DFT results

Compound, Symmetry, System, Method, Result
zinc-blende aluminum monophosphide, -, "(110) surface, film 9.6 angstroms in thickness", TPSS, conduction band minimum below the vacuum level 4.71 eV
LiAg3H4F8, #166, -, GGA-PBEsol, effective mass of electrons 0.60 m0
cobalt monoaluminide, #166, "(10-11) surface, film 9.3 angstroms in thickness", GGA-PBE, work function Φ 4.31 eV
Na3LiS4, #187, "(11-20) surface, film 6.5 angstroms in thickness", DFT-LDA, calculated band gap 1.08 eV